Calculated properties

[r2SCAN-D4//ωB97X-D3(BJ)] vapor-phase protolysis AlH(CH3)2 + CH3C(O)OH -> AlH(CH3C(O)O)(CH3) + CH4 (remark: the same calculation in ωB97M-V missed its lab check on activation energies): 298 K activation enthalpy for the singlet channel measured from the separated-reactant asymptote = -103.3 kJ/mol
[PBE0-D3(BJ)//ωB97X-D3(BJ)] the gas-phase protolysis Al(CH3CH(CH3)O)(CH3)2 + HI → Al(CH3CH(CH3)O)(CH3)I + CH4 (remark: the same calculation in ωB97M-V missed its lab check on activation energies): 298 K activation enthalpy for the singlet channel measured from the separated-reactant asymptote = -3.3 kJ/mol
[r2SCAN-D4//ωB97X-D3(BJ)] abstraction reaction HfF4 + GeH3 → HfF3 + GeH3F in the gas phase (remark: the same calculation in ωB97M-V missed its lab check on activation energies; the saddle lies below the separated products; strong spin-orbit coupling is left out): ΔH‡ (298 K, doublet path, vs. separated reactants) = 84.8 kJ/mol
[PBE0-D3(BJ)//ωB97X-D3(BJ)] the gas-phase insertion SiH2Cl2 + GeH2 → GeH2ClSiH2Cl (remark: the same calculation in ωB97M-V missed its lab check on activation energies): 298 K activation enthalpy for the singlet channel measured from the separated-reactant asymptote = -12.7 kJ/mol
[PW6B95-D3(BJ)//ωB97X-D3(BJ)] Sn(N(CH3)2)4 + SiH4 → Sn(N(CH3)2)3(SiH3) + HN(CH3)2 (silylation, gas phase) (remark: not checked against measurements): 298 K activation enthalpy for the singlet channel measured from the separated-reactant asymptote = 106.0 kJ/mol
[PBE0-D3(BJ)//ωB97X-D3(BJ)] gas-phase reaction Ir(hfac)(CO) + CH3OH → IrH(CH3O)(hfac)(CO), hfac: hexafluoroacetylacetonate (remark: the same calculation in ωB97M-V missed its lab check on activation energies): 298 K activation enthalpy for the singlet channel measured from the separated-reactant asymptote = -58.4 kJ/mol
[CCSD(T)//ωB97X-D3(BJ)] exchange reaction SnCl2(g) + SiH2I2(g) → SnClI(g) + SiH2ClI(g) (remark: not checked against measurements; its basis overbinds saddles with such heavy atoms, so the barrier is probably too low): 298 K activation enthalpy for the singlet channel measured from the separated-reactant asymptote = 34.5 kJ/mol
[PW6B95-D3(BJ)//ωB97X-D3(BJ)] exchange reaction TaHF4(g) + SiH4(g) → TaH2F3(g) + SiH3F(g) (remark: not checked against measurements): 298 K activation enthalpy for the singlet channel measured from the separated-reactant asymptote = 75.0 kJ/mol
[r2SCAN-D4//ωB97X-D3(BJ)] gas-phase methyl/chloride exchange between (CH3C5H4)Pt(CH3)3 and TiCl4, forming (CH3C5H4)Pt(CH3)2Cl and Ti(CH3)Cl3 (remark: not checked against measurements): 298 K activation enthalpy for the singlet channel measured from the separated-reactant asymptote = 164.1 kJ/mol
[PW6B95-D3(BJ)//ωB97X-D3(BJ)] gas-phase reaction Hf(N(CH3)2)3Cp + cyclo[NHSiH2NHSiH2] → Hf(NHSiH2NHSiH2(cyclo[CHCHCHCHCH]))(N(CH3)2)3, second reactant: a molecular model of a silazane ring of two Si; surface modeled: silicon nitride (remark: not checked against measurements; another of the model's groups binds in the highest saddle, which may lie too low; a structure keeps a stray imaginary mode; part of the path wasn't followed, so the barrier may be higher): 298 K activation enthalpy for the singlet channel measured from the separated-reactant asymptote = 54.0 kJ/mol
[ωB97M-V//ωB97X-D3(BJ)] gas-phase protolysis Ni(CH2CHCH2)Cp + (CH3)3CNH2 → Ni((CH3)3CNH)Cp + CH3CHCH2 (remark: this method missed its lab check on activation energies): 298 K activation enthalpy for the singlet channel measured from the separated-reactant asymptote = 79.0 kJ/mol
[r2SCAN-D4//ωB97X-D3(BJ)] gas-phase abstraction Rh(EtCp)(CO)2 + Cl → Rh(cyclo[C(CH2CH2)CHCHCHCH])(CO)2 + HCl (remark: the same calculation in ωB97M-V missed its lab check on activation energies; the saddle lies below the separated products): ΔH‡ (298 K, doublet path, vs. separated reactants) = -45.8 kJ/mol
[CCSD(T)//ωB97X-D3(BJ)] abstraction reaction Sn(CH3)4 + H → Sn(CH2)(CH3)3 + H2 in the gas phase (remark: the same calculation in ωB97M-V missed its lab check on activation energies; its basis overbinds saddles with such heavy atoms, so the barrier is probably too low): ΔH‡ (298 K, doublet path, vs. separated reactants) = 38.8 kJ/mol
[PW6B95-D3(BJ)//ωB97X-D3(BJ)] gas-phase silylation reaction Ni(acac)2 + SiH2Cl2 ⟶ Ni(SiHCl2)(acac) + H(acac), Hacac: acetylacetone (enol), acac: acetylacetonate (remark: not checked against measurements; a ground state's spin is unsure): 298 K activation enthalpy for the singlet channel measured from the separated-reactant asymptote = 132.9 kJ/mol
[PBE0-D3(BJ)//ωB97X-D3(BJ)] the gas-phase silylation Ru(CH2CHCH2)2(cod) + SiH4 → Ru(CH2CHCH2)(SiH3)(cod) + CH3CHCH2, cod: 1,5-cyclooctadiene (remark: not checked against measurements; part of the path wasn't followed, so the barrier may be higher): 298 K activation enthalpy for the singlet channel measured from the separated-reactant asymptote = 62.4 kJ/mol
[ωB97M-V//ωB97X-D3(BJ)] protolytic elimination of HBr from BBr3 + PH3 to form BBr2PH2 in the gas phase (remark: this method missed its lab check on activation energies): 298 K activation enthalpy for the singlet channel measured from the separated-reactant asymptote = 113.4 kJ/mol